Calculated properties

According to r²SCAN, Sc2ZnN (Cmcm) has a r2SCAN square-wire resistivity ρ (w = 8 nm, T = 300 K, any SOC correction included) of 24.5 μΩ cm, a Drude relaxation time at 300 K (r2SCAN, with any spin-orbit correction) of 14.1 fs, a ρph(77 K) from Ziman's formula (r2SCAN, with any SOC correction) of 4.17 μΩ cm, a plasma frequency (r2SCAN, with any SOC correction) of 2.92 eV, a r2SCAN phonon-limited temperature coefficient of resistivity α at 300 K with any correction for spin-orbit coupling of 0.416 % per K and a resistivity anisotropy ρ_max/ρ_min of 9.93.

According to r²SCAN, Nb2VB6 (P6/mmm) has a r2SCAN square-wire resistivity ρ (w = 8 nm, T = 300 K, any SOC correction included) of 18.6 μΩ cm, a Drude relaxation time at 300 K (r2SCAN, with any spin-orbit correction) of 9.4 fs, a ρph(77 K) from Ziman's formula (r2SCAN, with any SOC correction) of 0.84 μΩ cm, a plasma frequency (r2SCAN, with any SOC correction) of 6.69 eV, a r2SCAN phonon-limited temperature coefficient of resistivity α at 300 K with any correction for spin-orbit coupling of 0.454 % per K and a ρ_max/ρ_min over directions (r2SCAN, SOC-corrected where applicable) of 1.36.

At the r²SCAN level, TiNb5C5 (Cm) (spin-orbit: if heavy) shows a r2SCAN square-wire resistivity ρ (w = 8 nm, T = 300 K, any SOC correction included) of 48.8 μΩ cm.

According to r²SCAN, Sc2TiN3 (I4/mmm) has a r2SCAN square-wire resistivity ρ (w = 8 nm, T = 300 K, any SOC correction included) of 25.5 μΩ cm, a Drude relaxation time at 300 K (r2SCAN, with any spin-orbit correction) of 10.6 fs, a phonon-limited electrical resistivity at 77 K from the Ziman formula of 1.50 μΩ cm, a plasma frequency (r2SCAN, with any SOC correction) of 5.00 eV, a r2SCAN phonon-limited temperature coefficient of resistivity α at 300 K with any correction for spin-orbit coupling of 0.447 % per K and a ρ_max/ρ_min over directions (r2SCAN, SOC-corrected where applicable) of 1.44.

At the r²SCAN level, Cu3BS4 (I-42m) shows a r2SCAN square-wire resistivity ρ (w = 8 nm, T = 300 K, any SOC correction included) of 50.2 μΩ cm, a Drude relaxation time at 300 K of 17.6 fs, a ρph(77 K) from Ziman's formula (r2SCAN, with any SOC correction) of 4.17 μΩ cm, a plasma energy ħω_p (r2SCAN) of 2.96 eV, a r2SCAN phonon-limited temperature coefficient of resistivity α at 300 K with any correction for spin-orbit coupling of 0.400 % per K and a ρ_max/ρ_min over directions (r2SCAN, SOC-corrected where applicable) of 1.33.

At the r²SCAN level, Nb3B4 (Immm) shows a r2SCAN square-wire resistivity ρ (w = 8 nm, T = 300 K, any SOC correction included) of 18.7 μΩ cm, a Drude relaxation time at 300 K (r2SCAN, with any spin-orbit correction) of 14.7 fs, a ρph(77 K) from Ziman's formula (r2SCAN, with any SOC correction) of 0.65 μΩ cm, a plasma frequency (r2SCAN, with any SOC correction) of 5.83 eV, a r2SCAN phonon-limited temperature coefficient of resistivity α at 300 K with any correction for spin-orbit coupling of 0.461 % per K and a resistivity anisotropy ρ_max/ρ_min of 1.43.

According to r²SCAN, Mo3B4 (Immm) has a r2SCAN square-wire resistivity ρ (w = 8 nm, T = 300 K, any SOC correction included) of 27.6 μΩ cm, a Drude relaxation time at 300 K (r2SCAN, with any spin-orbit correction) of 5.5 fs, a ρph(77 K) from Ziman's formula (r2SCAN, with any SOC correction) of 2.65 μΩ cm, a plasma frequency (r2SCAN, with any SOC correction) of 6.15 eV, a r2SCAN phonon-limited temperature coefficient of resistivity α at 300 K with any correction for spin-orbit coupling of 0.405 % per K and a resistivity anisotropy ρ_max/ρ_min of 1.46.

At the r²SCAN level, In5S7 (C2/m) shows a r2SCAN square-wire resistivity ρ (w = 8 nm, T = 300 K, any SOC correction included) of 62.5 μΩ cm, a Drude relaxation time at 300 K of 9.13 fs, a ρph(77 K) from Ziman's formula (r2SCAN, with any SOC correction) of 19.17 μΩ cm, a plasma energy ħω_p (r2SCAN) of 2.21 eV, a r2SCAN phonon-limited temperature coefficient of resistivity α at 300 K with any correction for spin-orbit coupling of 0.360 % per K and a ρ_max/ρ_min over directions (r2SCAN, SOC-corrected where applicable) of 43.69.

At the r²SCAN level, Zr3ZnB (Cmcm) shows a r2SCAN square-wire resistivity ρ (w = 8 nm, T = 300 K, any SOC correction included) of 60.1 μΩ cm, a Drude relaxation time at 300 K (r2SCAN, with any spin-orbit correction) of 8.8 fs, a ρph(77 K) from Ziman's formula (r2SCAN, with any SOC correction) of 14.37 μΩ cm, a plasma frequency (r2SCAN, with any SOC correction) of 2.56 eV, a r2SCAN phonon-limited temperature coefficient of resistivity α at 300 K with any correction for spin-orbit coupling of 0.367 % per K and a resistivity anisotropy ρ_max/ρ_min of 2.82.

At the r²SCAN level, AlB2-type YB2 shows a r2SCAN square-wire resistivity ρ (w = 8 nm, T = 300 K, any SOC correction included) of 27.4 μΩ cm, a Drude relaxation time at 300 K (r2SCAN, with any spin-orbit correction) of 12.4 fs, a phonon-limited electrical resistivity at 77 K from the Ziman formula of 1.00 μΩ cm, a plasma frequency (r2SCAN, with any SOC correction) of 5.21 eV, a r2SCAN phonon-limited temperature coefficient of resistivity α at 300 K with any correction for spin-orbit coupling of 0.481 % per K and a ρ_max/ρ_min over directions (r2SCAN, SOC-corrected where applicable) of 1.11.

According to r²SCAN, Zr2MoSi2 (P4/mbm) has a r2SCAN square-wire resistivity ρ (w = 8 nm, T = 300 K, any SOC correction included) of 75.1 μΩ cm, a Drude relaxation time at 300 K (r2SCAN, with any spin-orbit correction) of 18.4 fs, a ρph(77 K) from Ziman's formula (r2SCAN, with any SOC correction) of 5.66 μΩ cm, a plasma frequency (r2SCAN, with any SOC correction) of 2.49 eV, a r2SCAN phonon-limited temperature coefficient of resistivity α at 300 K with any correction for spin-orbit coupling of 0.379 % per K and a resistivity anisotropy ρ_max/ρ_min of 1.05.

According to r²SCAN, NbV2C2 (R-3m) has a r2SCAN square-wire resistivity ρ (w = 8 nm, T = 300 K, any SOC correction included) of 30.3 μΩ cm, a Drude relaxation time at 300 K (r2SCAN, with any spin-orbit correction) of 12.6 fs, a ρph(77 K) from Ziman's formula (r2SCAN, with any SOC correction) of 1.13 μΩ cm, a plasma frequency (r2SCAN, with any SOC correction) of 4.76 eV, a r2SCAN phonon-limited temperature coefficient of resistivity α at 300 K with any correction for spin-orbit coupling of 0.467 % per K and a ρ_max/ρ_min over directions (r2SCAN, SOC-corrected where applicable) of 1.09.

At the r²SCAN level, Sc4ZnGa3 (R-3m) shows a r2SCAN square-wire resistivity ρ (w = 8 nm, T = 300 K, any SOC correction included) of 42.3 μΩ cm, a Drude relaxation time at 300 K of 19.7 fs, a ρph(77 K) from Ziman's formula (r2SCAN, with any SOC correction) of 3.10 μΩ cm, a plasma energy ħω_p (r2SCAN) of 3.47 eV, a r2SCAN phonon-limited temperature coefficient of resistivity α at 300 K with any correction for spin-orbit coupling of 0.368 % per K and a ρ_max/ρ_min over directions (r2SCAN, SOC-corrected where applicable) of 1.18.

At the r²SCAN level, ScNi2In (Fm-3m) shows a r2SCAN square-wire resistivity ρ (w = 8 nm, T = 300 K, any SOC correction included) of 21.7 μΩ cm, a Drude relaxation time at 300 K (r2SCAN, with any spin-orbit correction) of 11.8 fs, a ρph(77 K) from Ziman's formula (r2SCAN, with any SOC correction) of 2.64 μΩ cm, a plasma frequency (r2SCAN, with any SOC correction) of 5.37 eV, a r2SCAN phonon-limited temperature coefficient of resistivity α at 300 K with any correction for spin-orbit coupling of 0.352 % per K and a ρ_max/ρ_min over directions (r2SCAN, SOC-corrected where applicable) of 1.00.

At the r²SCAN level, RbGa7 (R-3m) shows a r2SCAN square-wire resistivity ρ (w = 8 nm, T = 300 K, any SOC correction included) of 116.3 μΩ cm, a Drude relaxation time at 300 K (r2SCAN, with any spin-orbit correction) of 6.8 fs, a ρph(77 K) from Ziman's formula (r2SCAN, with any SOC correction) of 22.76 μΩ cm, a plasma frequency (r2SCAN, with any SOC correction) of 2.53 eV, a r2SCAN phonon-limited temperature coefficient of resistivity α at 300 K with any correction for spin-orbit coupling of 0.348 % per K and a resistivity anisotropy ρ_max/ρ_min of 15.01.

According to r²SCAN, Ti5C3As2 (R-3m) has a r2SCAN square-wire resistivity ρ (w = 8 nm, T = 300 K, any SOC correction included) of 63.4 μΩ cm, a Drude relaxation time at 300 K (r2SCAN, with any spin-orbit correction) of 7.1 fs, a ρph(77 K) from Ziman's formula (r2SCAN, with any SOC correction) of 4.45 μΩ cm, a plasma frequency (r2SCAN, with any SOC correction) of 3.70 eV, a r2SCAN phonon-limited temperature coefficient of resistivity α at 300 K with any correction for spin-orbit coupling of 0.431 % per K and a ρ_max/ρ_min over directions (r2SCAN, SOC-corrected where applicable) of 1.02.

According to r²SCAN, Sc2Nb3Si3 (Amm2) has a r2SCAN square-wire resistivity ρ (w = 8 nm, T = 300 K, any SOC correction included) of 61.6 μΩ cm, a Drude relaxation time at 300 K of 16.9 fs, a ρph(77 K) from Ziman's formula (r2SCAN, with any SOC correction) of 8.60 μΩ cm, a plasma energy ħω_p (r2SCAN) of 2.02 eV, a r2SCAN phonon-limited temperature coefficient of resistivity α at 300 K with any correction for spin-orbit coupling of 0.383 % per K and a ρ_max/ρ_min over directions (r2SCAN, SOC-corrected where applicable) of 3.08.

According to r²SCAN, Nb2CAs MAX phase (P63/mmc) has a r2SCAN square-wire resistivity ρ (w = 8 nm, T = 300 K, any SOC correction included) of 25.9 μΩ cm, a Drude relaxation time at 300 K (r2SCAN, with any spin-orbit correction) of 10.3 fs, a ρph(77 K) from Ziman's formula (r2SCAN, with any SOC correction) of 1.85 μΩ cm, a plasma frequency (r2SCAN, with any SOC correction) of 5.13 eV, a r2SCAN phonon-limited temperature coefficient of resistivity α at 300 K with any correction for spin-orbit coupling of 0.411 % per K and a ρ_max/ρ_min over directions (r2SCAN, SOC-corrected where applicable) of 1.37.

At the r²SCAN level, B2 RuGa (Pm-3m) shows a r2SCAN square-wire resistivity ρ (w = 8 nm, T = 300 K, any SOC correction included) of 16.2 μΩ cm, a Drude relaxation time at 300 K (r2SCAN, with any spin-orbit correction) of 8.0 fs, a ρph(77 K) from Ziman's formula (r2SCAN, with any SOC correction) of 1.80 μΩ cm, a plasma frequency (r2SCAN, with any SOC correction) of 7.61 eV, a r2SCAN phonon-limited temperature coefficient of resistivity α at 300 K with any correction for spin-orbit coupling of 0.355 % per K and a resistivity anisotropy ρ_max/ρ_min of 1.00.

According to r²SCAN, Ti2MoIn (Fm-3m) (spin-orbit: if heavy) has a r2SCAN square-wire resistivity ρ (w = 8 nm, T = 300 K, any SOC correction included) of 48.7 μΩ cm.

At the r²SCAN level, YGa2 (P6/mmm) shows a r2SCAN square-wire resistivity ρ (w = 8 nm, T = 300 K, any SOC correction included) of 37.7 μΩ cm, a Drude relaxation time at 300 K (r2SCAN, with any spin-orbit correction) of 7.7 fs, a phonon-limited electrical resistivity at 77 K from the Ziman formula of 5.55 μΩ cm, a plasma frequency (r2SCAN, with any SOC correction) of 4.78 eV, a r2SCAN phonon-limited temperature coefficient of resistivity α at 300 K with any correction for spin-orbit coupling of 0.348 % per K and a ρ_max/ρ_min over directions (r2SCAN, SOC-corrected where applicable) of 2.00.

At the r²SCAN level, Sc5N4 (I4/m) (spin-orbit: if heavy) shows a r2SCAN square-wire resistivity ρ (w = 8 nm, T = 300 K, any SOC correction included) of 42.8 μΩ cm.

According to r²SCAN, NbMoB3 (Cmcm) has a r2SCAN square-wire resistivity ρ (w = 8 nm, T = 300 K, any SOC correction included) of 22.0 μΩ cm, a Drude relaxation time at 300 K (r2SCAN, with any spin-orbit correction) of 8.5 fs, a phonon-limited electrical resistivity at 77 K from the Ziman formula of 1.90 μΩ cm, a plasma frequency (r2SCAN, with any SOC correction) of 5.37 eV, a r2SCAN phonon-limited temperature coefficient of resistivity α at 300 K with any correction for spin-orbit coupling of 0.422 % per K and a ρ_max/ρ_min over directions (r2SCAN, SOC-corrected where applicable) of 2.90.

According to r²SCAN, B11 TiAg (P4/nmm) has a r2SCAN square-wire resistivity ρ (w = 8 nm, T = 300 K, any SOC correction included) of 17.5 μΩ cm, a Drude relaxation time at 300 K (r2SCAN, with any spin-orbit correction) of 24.2 fs, a phonon-limited electrical resistivity at 77 K from the Ziman formula of 1.64 μΩ cm, a plasma frequency (r2SCAN, with any SOC correction) of 4.41 eV, a r2SCAN phonon-limited temperature coefficient of resistivity α at 300 K with any correction for spin-orbit coupling of 0.365 % per K and a ρ_max/ρ_min over directions (r2SCAN, SOC-corrected where applicable) of 1.74.